Calculated properties

When CsYbS<sub>2</sub> in R-3m is calculated with PBEsol, the volume is 27.0 Å³/atom.
We ran PBEsol on IrRh3 in Pm-3m and found that its volume is 13.6 Å³/atom.